formula; symmetry; system; functional; remark; substitution energy [eV]
triclinic MgSc3N; P1, no. 1; substitutional arsenic on the nitrogen site (As(N)) (site 2 of 2), substituted fraction x = 1/6; r2SCAN; -; 2.74
cubic Laves phase TiCo2; -; substitutional copper on the titanium site (Cu(Ti)), substituted fraction x = 1/8; WC; doubtful: it includes the strain energy of another functional's geometry; 1.34
Ga5Al3P6As2; Cm; Zn substituting for Al (next to 3 As and 1 P), 1 in 6; MACE-MPA-0 (machine-learned potential); -; 0.74
orthorhombic GaAl5As3Sb3; Pmm2, no. 25; substitutional selenium on the antimony site (Se(Sb)) (site 1 of 3), substituted fraction x = 1/6; TM; doubtful: it includes the strain energy of another functional's geometry; -0.24
Sn5Ge5Si2; P3m1; P substituting for Ge (site 1 of 5), 1 in 15; r2SCAN+rVV10+SOC; doubtful; 0.30
hexagonal ordered InSe0.75S0.25; P63mc, no. 186; substitutional chlorine on the sulfur site (Cl(S)), substituted fraction x = 1/6; MS0; doubtful: it includes the strain energy of another functional's geometry; 0.94
rhombohedral Ba2LaTaO6; R-3, no. 148; substitutional yttrium on the barium site (Y(Ba)), substituted fraction x = 1/8; r2SCAN+rVV10+SOC; -; 1.36
tetragonal RuPt12Pd3; P4/mmm, no. 123; substitutional cobalt on the platinum site (Co(Pt)) (site 3 of 5), substituted fraction x = 1/24; AM05; doubtful: it includes the strain energy of another functional's geometry; 0.09
triclinic TaMo3; P-1, no. 2; substitutional tungsten on the molybdenum site (W(Mo)) (site 3 of 4), substituted fraction x = 1/24; SG4; doubtful: it includes the strain energy of another functional's geometry; 0.10
monoclinic TaSe3; P21/m, no. 11; substitutional iron on the tantalum site (Fe(Ta)) (site 2 of 2), substituted fraction x = 1/8; r2SCAN+rVV10; -; 3.20
tetragonal Rh3In; I4/mmm, no. 139; substitutional zinc on the indium site (Zn(In)), substituted fraction x = 1/8; PBEsol; -; 0.09
rhombohedral Ti3AlC; R-3m, no. 166; substitutional chlorine on the carbon site (Cl(C)), substituted fraction x = 1/7; PET-OMAD-S (machine-learned potential); -; 1.67
NbIr; P4/mmm; W substituting for Ir, 1 in 16; r2SCAN+SOC; doubtful: it includes the strain energy of another functional's geometry; 1.97
ZrNbCN; P3m1; Ta substituting for Zr (site 3 of 3), 1 in 12; HSE06; -; 0.59
orthorhombic La2CoO4; -; substitutional sulfur on the oxygen site (S(O)) (6-fold site), substituted fraction x = 1/16; HSE06; doubtful: the cell isn't fully relaxed; 3.97
ordered HfS1.5Te0.5; -; substitutional arsenic on the tellurium site (As(Te)) in a sheet, substituted fraction x = 1/6; GAM; doubtful: it includes the strain energy of another functional's geometry; 0.92
CaB2GeO6; R-3; Ga substituting for Ge, 1 in 4; HSE06; doubtful: it includes the strain energy of another functional's geometry; 2.59
tetragonal Nb14ZnSn; P4/mmm, no. 123; substitutional tantalum on the niobium site (Ta(Nb)) (site 1 of 5), substituted fraction x = 1/28; HSE06; -; 0.09
cubic NaPt3O4; Pm-3n, no. 223; substitutional nitrogen on the oxygen site (N(O)), substituted fraction x = 1/16; r2SCAN; -; 2.52
rhombohedral Na3GaF6; R-3, no. 148; substitutional lead on the gallium site (Pb(Ga)), substituted fraction x = 1/4; HSE06; doubtful: it includes the strain energy of another functional's geometry; 4.15
tetragonal LaCu2Sb2Se2O4; I4/mmm, no. 139; substitutional cobalt on the copper site (Co(Cu)), substituted fraction x = 1/8; r2SCAN+rVV10; -; -0.08
wolframite-type scandium niobate; -; Na atom occupying a Sc lattice site, 1 out of 4; HSE06; -; 9.79
BaPtSi3; I4mm; Au substituting for Pt, 1 in 5; AM05; doubtful: it includes the strain energy of another functional's geometry; 1.13
3R-CuInO2; -; substitutional rhenium on the indium site (Re(In)), substituted fraction x = 1/7; r2SCAN; doubtful; 2.63
monoclinic Mn2VPO7; Cm, no. 8; substitutional iron on the manganese site (Fe(Mn)), substituted fraction x = 1/8; r2SCAN+rVV10; doubtful: it includes the strain energy of another functional's geometry; 1.70
RbCuTe3; C2/c; Cd substituting for Cu, 1 in 6; r2SCAN; -; -0.51
cubic LiZrPdIn; F-43m, no. 216; substitutional mercury on the indium site (Hg(In)), substituted fraction x = 1/8; PBEsol; -; 0.88
wolframite-type ScTaO4; -; substitutional selenium on the tantalum site (Se(Ta)), substituted fraction x = 1/4; WC; doubtful: it includes the strain energy of another functional's geometry; 10.41
monoclinic Pt5Pd7; Cm, no. 8; substitutional copper on the palladium site (Cu(Pd)) (site 4 of 7), substituted fraction x = 1/21; PBEsol; -; -0.23
cubic WCrMn4; F-43m, no. 216; substitutional rhenium on the tungsten site (Re(W)), substituted fraction x = 1/4; SevenNet-l3i5 (machine-learned potential); -; 0.23
LaCoC; P42/mmc; Zr substituting for La, 1 in 8; MACE-MPA-0 (machine-learned potential); -; -0.24
B1 AlN; -; substitutional silver on the aluminum site (Ag(Al)), substituted fraction x = 1/27; GAM; -; 7.29